the gas-phase reaction RhCl3 + SiH4 → RhHCl2 + SiH3Cl by r2SCAN-D4//PBE0-D3(BJ) (remark: not checked against measurements; a ground state's spin is unsure) → reaction enthalpy ΔHr at T = 298 K -99.7 kJ/mol
gas-phase reaction SnH3(NEtMe) → SnH2 + HNEtMe by CCSD(T)//PBE0-D3(BJ) (remark: not checked against measurements) → reaction enthalpy ΔHr at T = 298 K 63.0 kJ/mol